First-principles data

## wurtzite AlN (space group P6₃mc, no. 186), yttrium–silicon defect pair (Y(Al)–Si(Al)), charge 0, spin 1/2, about C1 symmetry, nucleus: Al with 4 N at 1.88 to 1.90 Å, 3.12 Å from the atom with the most spin
r²SCAN on HSE06 geometries results
remark: the isotropic part lacks core polarization
isotropic hyperfine parameter a for ²⁷Al: 58.1 MHz
²⁷Al dipolar hyperfine coupling b (A∥ = a_iso + 2b): 2.61 MHz